DFT results

Task: estimate the LAK on r²SCAN geometries result for a Ga atom (bonded to 4 O at 1.82 to 1.85 Å) in amorphous mixed oxide of indium, gallium and zinc in the atomic proportions 1:2:1 (defect-free, melt-quenched sample 7) (remark: such values missed their lab check; a learned potential made the glass).
Answer: C_Q(⁷¹Ga) -11.6 MHz